DFT results

With MEAM (force field), we obtain for MnFeNi2 (R3m) (remark: without LO-TO splitting) a highest optical phonon frequency at Γ of 278 cm-1.

Calculations on Mo₄Ta₅ (I4/mmm) with PBEsol (remark: without LO-TO splitting) yield a highest optical phonon frequency at Γ of 243 cm-1.

With PET-OMat-S (machine-learned potential), we obtain for AlAu₄MgZn₂ (R3̄m) (remark: without LO-TO splitting) a highest optical phonon frequency at Γ of 253 cm-1.

With PBEsol, we obtain for ordered In₀.₂Al₀.₈P₀.₂Sb₀.₈ (I4̄) (remark: without LO-TO splitting) a highest optical phonon frequency at Γ of 386 cm-1.

With PBEsol, we obtain for Au₂Cu₃InSn₆ (R3̄) (remark: without LO-TO splitting) a highest optical phonon frequency at Γ of 215 cm-1.

Calculations on BiCa₂F (P2₁/c) with PET-MAD-S 1.6+D3(BJ) (machine-learned potential) (remark: without LO-TO splitting) yield a highest optical phonon frequency at Γ of 382 cm-1.

Calculations on Sc3PtNi2 (P4/mmm) with MACE-MPA-0 (machine-learned potential) (remark: without LO-TO splitting) yield a highest optical phonon frequency at Γ of 224 cm-1.

With rVV10, we obtain for PdV2S2Se4 (C2/m) (remark: without LO-TO splitting) a highest optical phonon frequency at Γ of 368 cm-1.

With MACE-MPA-0 (machine-learned potential), we obtain for Al₃PdRh₂Zr₃ (P6̄2m) (remark: without LO-TO splitting) a highest optical phonon frequency at Γ of 305 cm-1.

Calculations on Ag₂Cu₂O₆Te (C2/m) with PBEsol (remark: not the ground state; without LO-TO splitting) yield a highest optical phonon frequency at Γ of 612 cm-1.

Calculations on LaAg2Zn (R-3m) with PET-OMAD-S (machine-learned potential) (remark: without LO-TO splitting) yield a highest optical phonon frequency at Γ of 154 cm-1.

With PBEsol, we obtain for Fe2Pt3Al (Cmmm) (remark: without LO-TO splitting) a highest optical phonon frequency at Γ of 326 cm-1.

With PBEsol, we obtain for Pb₄SSe₄Sn (I4/m) (remark: without LO-TO splitting) a highest optical phonon frequency at Γ of 176 cm-1.

With PET-OMat-S (machine-learned potential), we obtain for MnNiSn (P6₃/mmc) (remark: without LO-TO splitting) a highest optical phonon frequency at Γ of 233 cm-1.

With PBEsol, we obtain for CMo₂NTa₂ (P3̄m1) (remark: without LO-TO splitting) a highest optical phonon frequency at Γ of 686 cm-1.

With PBEsol, we obtain for MgPbSe₂ (R3m) (remark: without LO-TO splitting) a highest optical phonon frequency at Γ of 237 cm-1.